interstitial H near the interface of amorphous Al2O3 on β-Ga2O3(-201), 0.2 Å into the β-Ga2O3 from interface 1, bonded to 1 O at charge +1, bonded to 3 Al at charge -1, Fermi level at the VBM of β-Ga2O3, against H2 molecules by r²SCAN (remark: one site in one model; includes a wider rearrangement of the stack; not converged with the cell's size; not checked against measurements) -> formation energy (charge +1) -2.13 eV
clean Ni(111) single-crystal surface, ordered monolayer of the sulfonic acid C8H18O3S (R-SO3H → RSO3* + ½ H2, R = octyl), packing density 3.85 molecules/nm², 1 per supercell by r²SCAN+rVV10 on rev-vdW-DF2 geometries (remark: not checked against measurements) -> reaction energy per molecule (from the uncoated surface and the gas, negative if favourable) -2.05 eV, work function of the uncoated surface 5.03 eV
ZnInGaO4 in R3m, phosphorus-on-oxygen substitution (P_O), direction-averaged, ordered crystal model, O site in a 3 Ga/1 Zn coordination shell, off-centre relaxation of P, defect charge q = +1, phonon-electron scattering omitted by r²SCAN + T-matrix and Boltzmann transport (remark: this method missed its lab check on dopants that give free carriers; the defect's scattering is probably a little low; the real, disordered material conducts heat much less well) -> threshold defect concentration (lowering the lattice thermal conductivity at 300 K by 50%) 5e+20 cm⁻³
gaseous WEtCl5, name: pentachloro(ethyl)tungsten by G0W0@ωB97X-D3(BJ)//ωB97X-D3(BJ) (remark: not checked against measurements) -> binding energy of occupied level 1 (counted from the highest, with levels of like energy grouped) 10.1 eV, binding energy of occupied level 2 (counted from the highest, with levels of like energy grouped) 10.9 eV, binding energy of occupied level 3 (counted from the highest, with levels of like energy grouped) 11.4 eV, binding energy of occupied level 4 (counted from the highest, with levels of like energy grouped) 11.7 eV, binding energy of occupied level 5 (counted from the highest, with levels of like energy grouped) 12.3 eV, binding energy of occupied level 6 (counted from the highest, with levels of like energy grouped) 12.5 eV
hexagonal GaN, defect pair of a boron-on-gallium substitution and a calcium-on-gallium substitution (B_Ga–Ca_Ga), charge 0, spin 1/2, about Cs symmetry, nucleus: Ga with 4 N at 1.92 to 2.02 Å, 5.25 Å from the atom with the most spin, mean of 2 alike by HSE06 -> quadrupole coupling eQVzz/h of ⁶⁹Ga 18.2 MHz, field-gradient asymmetry η 0.30, net spin on the atom (in its Voronoi cell) 0.000 electrons
monoclinic HfO2, defect pair of a hydrogen interstitial defect and an oxygen interstitial (H_i–O_i), total spin moment of 1 μB in the -2 charge state and 0 μB in the -3 charge state, with a metastable structure in the -3 charge state by HSE06 (remark: one charge is never the lowest (negative U); the pair isn't bound at some charges) -> transition level above valence band (-2/-3) 3.60 eV, transition level below conduction band (-2/-3) 2.12 eV
Si at the coincidence interface of Ir(111) with bcc Ta(110), one solute atom per 0.77 nm², matched at 6:5 surface cells, rotated by 19.5°, Ta strained by 0.8% and -1.3% by RPBE (remark: not checked against measurements; an idealized interface, with no sites tried inside the Ta) -> segregation energy from a substitutional site in bulk Ir (negative if bound) (most stable site) -0.27 eV
β-Si3N4(0001) with 6.0 NH2 and 6.0 NH per nm², reaction N-H* + B(OEt)3 → N-B(OEt)2* + EtOH (first ligand exchange), 1.50 nm² cell by RPBE//r²SCAN+rVV10 (remark: not checked against measurements) -> adsorption energy before reaction (negative if bound) 0.41 eV, reaction energy (from the separated reactants to the separated products) 0.66 eV, reaction energy (from the separated reactants to the separated products, at the best site found) 0.63 eV, reaction energy (from the separated reactants to the adsorbed products, before desorption) 0.89 eV, desorption energy of the gaseous product -0.23 eV
wurtzite AlN in P63mc, Hf on Al's site next to Mg on Al's site, charge -1, spin 1/2, about Cs symmetry, nucleus: N with 3 Al at 1.87 to 1.89 Å and 1 Hf at 2.12 Å, 2.12 Å from the atom with the most spin by DD-PBE0 on HSE06 geometries (remark: rough, as it's sensitive to the k-mesh) -> isotropic ¹⁴N hyperfine coupling a 5.96 MHz, axial ¹⁴N hyperfine coupling b (A∥ = a + 2b) 1.28 MHz
Ni(TMEDA)Cl2* + AlH(CH3)2* → Ni(TMEDA)Cl* + AlH(CH3)2Cl* on Al-terminated Ni2Al3(10-11), tmeda: tetramethylethylenediamine by r²SCAN+rVV10//rev-vdW-DF2 (remark: the same calculation in rev-vdW-DF2 missed its lab check; a lower path, on which other bonds change too, may exist; a much lower path may exist) -> activation barrier from the separately adsorbed reactants 1.24 eV
α-cristobalite SiO2(101) with 4.9 single silanols per nm², band of the O-H stretch of OH bonded to Y (one mode per cell) at the reacting site before the step Y-O-H* + HfCl4 → Y-O-HfCl3* + HCl (earlier: YCp3 binds at O-H and loses Cp as CpH, then H2O replaces the grafted group's Cp with OH, releasing CpH (twice)), 1.6 nm² cell by r²SCAN+rVV10 (remark: one OH had gained or lost an atom beforehand, which the equation doesn't show; noisy force constants) -> Cartesian force constant between the bond's two atoms (along the bond) 53.3 eV/Å²
single In adatom at an A step (with a square microfacet) of Rh(111) by RPBE (remark: the same calculation in r2SCAN+rVV10 missed its lab check on metal adatoms) -> adsorption energy at the step's foot, from the free atom (negative if bound) -3.636 eV
AlH3(N(CH3)3) adsorbed on Al/Co-terminated CoAl(110) precovered with 6.6 Cl per nm², lateral cell area: 0.91 nm² by optB88-vdW//rev-vdW-DF2 (remark: the same calculation in rev-vdW-DF2 missed its lab check on clean surfaces; the layer rearranges into a higher form than its reference, and a lower one may exist; it may split as it lands) -> change in adsorption energy from the clean surface (positive if weaker) 0.56 eV
F atom at the [1-210]-axis symmetric tilt grain boundary on the (20-21) plane of hcp Ru, most energetically favourable interstice, solute density of one atom per 0.72 nm² by r²SCAN (remark: this method missed its lab check) -> segregation energy from a substitutional site in bulk Ru (negative if bound) -0.33 eV
C-type Y2O3, defect pair of a nitrogen-on-oxygen substitution and a nitrogen-on-oxygen substitution (N_O–N_O), charge +3, spin 1/2, about C1 symmetry, nucleus: O with 4 Y at 2.27 to 2.33 Å, 2.96 Å from the atom with the most spin by HSE06 -> principal ¹⁷O hyperfine value (smallest in size) -0.72 MHz, principal ¹⁷O hyperfine value (middle in size) -0.75 MHz, principal ¹⁷O hyperfine value (largest in size) -4.64 MHz, core-polarization part of the isotropic ¹⁷O hyperfine coupling 0.88 MHz
Au in Fm-3m, iron on a lattice site (Fe_Au) by r²SCAN (remark: not checked against measurements) -> solution energy (against bulk Fe) 0.39 eV
amorphous GaZnO_x (Ga/Zn = 1/5), Zn atom (bonded to 4 O; 3.88 Å from the defect) at an O vacancy (charge 0; the missing O was bonded to 1 Ga and 2 Zn; nearest metals Zn at 1.6 Å, Zn at 1.6 Å, Ga at 2.4 Å, Zn at 2.7 Å and Zn at 2.8 Å) by r²SCAN (remark: such values missed their lab check; a learned potential made the glass) -> quadrupole coupling C_Q of ⁶⁷Zn -12.9 MHz, field-gradient asymmetry η 0.66
3C-SiC in F-43m, B on C's site next to a vacancy of C, 3C polytype, charge 0, spin 1/2, about Cs symmetry, nucleus: Si with 3 C at 1.87 to 1.92 Å, with the most spin by HSE06 (remark: the isotropic part lacks core polarization) -> principal ²⁹Si hyperfine value (smallest in size) -137 MHz, principal ²⁹Si hyperfine value (middle in size) -140 MHz, principal ²⁹Si hyperfine value (largest in size) -201 MHz
hydroxylated α-Al2O3(0001), with 15.3 bridging OH per nm², Si atom (in SiH; bonded to H, and to 3 O of the surface) of the adsorbed product of the step O-H* + (O)2SiHCl* → (O)3SiH* + HCl (earlier: SiHCl3 binds at O-H and loses Cl as HCl, then the grafted group loses Cl as HCl to another O-H), coverage 0.73 per nm² by r²SCAN ΔSCF on r²SCAN+rVV10 geometries (remark: not checked against measurements; the product may have lower forms) -> core-level Si 2p3/2 binding-energy shift (relative to Si bonded to H and 3 Cl in gaseous SiHCl3) -3.80 eV, initial-state part of the Si 2p3/2 shift (relative to Si bonded to H and 3 Cl in gaseous SiHCl3) -3.21 eV, final-state (screening) part of the Si 2p3/2 shift (relative to Si bonded to H and 3 Cl in gaseous SiHCl3) -0.59 eV
amorphous InGaZnO_x (In/Ga/Zn molar ratio 1/1/2), Zn atom (neighbours O at 1.92, 2.12 and 2.13 Å; H at 1.72 Å; nearest metal Zn at 2.97 Å; 1.72 Å from the defect) at an O vacancy with one H 4.3 Å away (charge -1; as H on metal; the missing O was bonded to 2 In and 2 Zn; the metals nearest to the vacant site are In at 1.7 Å, Zn at 1.9 Å, Zn at 2.0 Å, Zn at 2.6 Å and Zn at 3.3 Å) by LAK on r²SCAN geometries (remark: such values missed their lab check; a learned potential made the glass; it may ionize in a larger cell; metals trap two of the electrons, and in HSE06 such forms are almost never as stable as charge +1; includes a lasting rearrangement of the glass) -> quadrupole coupling C_Q of ⁶⁷Zn -24.0 MHz, field-gradient asymmetry η 0.26
an O vacancy with added N near the interface of amorphous SiO2 on amorphous InGaZnO4, 3.3 Å into the amorphous InGaZnO4 from interface 1 by TASK (remark: one site in one model; a metastable level in HSE06; the glass itself may hold the carrier; the passivant doesn't stay bonded at the defect; includes a wider rearrangement of the stack; an unsure charge correction; the same calculation in HSE06 missed its lab check) -> transition level above valence band of amorphous InGaZnO4 (+5/+4) 2.46 eV
hafnium silicate model compound SiF3-OHf(OH)3 undergoing Si–O cleavage by HF2⁻ in aqueous medium, 3 extra explicit H2O, [etchant] = 1 M, associative pathway by LC-ωPBE-D3(BJ)/SMD//B3LYP-D4 (remark: this method missed its lab check; the metal has fewer neighbors than in many solids, so may react far more easily than its film; the metal may hold too few waters; forms with a further bridge, which can be much lower, were left out) -> Gibbs energy barrier at 25 °C (largest rise from the reactants or any minimum reached first) 58.5 kJ/mol, log10 of the Eyring rate per bond in s⁻¹ (25 °C, 1 mol/L of etchant) 2.6
bixbyite In2O3 in Ia-3, defect pair of a germanium-on-indium substitution and a silicon-on-indium substitution (Ge_In–Si_In), charge +2, C1 symmetry, local vibrational mode: the 4th highest of 5 found about its light atoms, mainly a stretch of O-Si by r²SCAN -> share of the mode's kinetic energy (on an O 1.70 Å from the defect's Si, the higher in share of 2 such) 0.27, share of the mode's kinetic energy (on an O 1.70 Å from the defect's Si, the lower in share of 2 such) 0.15, share of the mode's kinetic energy (on a nearby O, the higher in share of 2 such) 0.14, share of the mode's kinetic energy (on the defect's Si) 0.13, share of the mode's kinetic energy (on a nearby O, the lower in share of 2 such) 0.13, share of the mode's kinetic energy (on an O 1.69 Å from the defect's Si) 0.03
diamond cubic Si in Fd-3m, defect pair of gold on a lattice site and tin on a lattice site (Au_Si–Sn_Si), charge 0, spin 1/2, about Cs symmetry, nucleus: Si with 4 Si at 2.32 to 2.36 Å, 4.7 Å from the atom with the most spin, mean of 2 alike by PBEsol on HSE06 geometries (remark: the isotropic part lacks core polarization) -> isotropic ²⁹Si hyperfine coupling a -13.8 MHz, axial ²⁹Si hyperfine coupling b (A∥ = a + 2b) -2.57 MHz
gas-phase dissociative electron attachment e⁻ + Ga(SiMe3)Cl2 → GaCl2⁻ + SiMe3 by CCSD(T)//ωB97X-D3(BJ) (remark: not checked against measurements) -> thermochemical threshold energy at 0 K 0.10 eV
free-standing GaS monolayer with As at the Ga site by r²SCAN+rVV10 (remark: such values missed their lab check) -> transition level above valence band (0/-1) 2.25 eV, transition level below conduction band (0/-1) 0.55 eV, transition level relative to the vacuum level (0/-1) -4.24 eV, transition level above valence band (-1/-2) 2.91 eV, transition level below conduction band (-1/-2) -0.10 eV, transition level relative to the vacuum level (-1/-2) -3.59 eV
amorphous InZnO_x (In/Zn = 1/1), In atom (bonded to 4 O and 1 H; to 5 O without the defect; 1.92 Å from the defect) at an O vacancy with one H 3.6 Å away (charge -1; as H on metal; the missing O was bonded to 1 In and 3 Zn; the metals nearest to the vacant site are In at 2.0 Å, Zn at 2.1 Å, In at 2.4 Å, In at 2.6 Å and Zn at 3.1 Å) by r²SCAN (remark: such values missed their lab check, which had only other elements; a learned potential made the glass; it may ionize in a larger cell; metals trap two of the electrons, and in HSE06 such forms are almost never as stable as charge +1) -> quadrupole coupling C_Q of ¹¹⁵In 145 MHz, field-gradient asymmetry η 0.30
bare (001) face of AlAs with the β-type centered (4×4) reconstruction, neutral Si atom on Al's site, lateral cell area of 1.28 nm² by r²SCAN+rVV10 -> mean length of the Si atom's bonds to the host (in the third atomic layer) 2.37 Å, mean length of the Si atom's bonds to the host (in the fifth atomic layer) 2.39 Å, mean length of the Si atom's bonds to the host (in the seventh atomic layer) 2.38 Å, mean length of the Si atom's bonds to the host (in the ninth atomic layer) 2.40 Å
amorphous In-Zn oxide (In:Zn = 5:1), O atom (neighbours In at 2.22 Å (which has 6 O), In at 2.22 Å (5 O), In at 2.25 Å (6 O), In at 2.29 Å (5 O); 2.43 Å from the defect) at an O vacancy (charge +2; the missing O was bonded to 3 In; nearest metals In at 2.3 Å, In at 2.4 Å, In at 2.4 Å, In at 3.2 Å and In at 3.5 Å), 1 eV broadening, energy scale calibrated to ZnO's measured peak by r²SCAN with a full core hole (remark: not checked against measurements; a learned potential made the glass) -> peak cross-section of the O K-edge absorption (1st of 3 peaks) 1.28 Mb, peak cross-section of the O K-edge absorption (2nd of 3 peaks) 0.61 Mb, peak cross-section of the O K-edge absorption (3rd of 3 peaks) 0.65 Mb
amorphous InGaZnO_x (In/Ga/Zn molar ratio 5/1/3), O atom (bonded to 1 In, 1 Ga and 1 Zn; to 1 In, 1 Ga and 2 Zn without the defect; 2.39 Å from the defect) at an O vacancy holding one H (charge +1; as H on metal; the missing O was bonded to 2 In and 2 Zn; nearest metals Zn at 1.9 Å, Zn at 2.0 Å, In at 2.2 Å, In at 2.4 Å and Ga at 3.3 Å) by LAK on r²SCAN geometries (remark: such values missed their lab check; a learned potential made the glass; the sign means little, as η is near 1) -> quadrupole coupling C_Q of ¹⁷O -3.63 MHz
cubic (B1) Al0.67Sc0.33N with 8.33% cation-site Hf and 8.33% anion-site C substitution, stress-free, Al28Sc16Hf4C4N44 SQS supercell, one configuration by LDA (remark: not checked against measurements) -> lattice constant a 4.240 Å
hexagonal La2O3 in P-3m1, Y on La's site, charge -1, spin 1/2, about Cs symmetry, nucleus: La with 7 O at 2.31 to 2.76 Å, 3.95 Å from the atom with the most spin, mean of 2 alike by HSE06 (remark: the defect's images may have set the spin's place) -> net spin on the atom (in its Voronoi cell) 0.006 electrons, net d spin on the atom (in its PAW sphere) 0.003 electrons, net f spin on the atom (in its PAW sphere) 0.002 electrons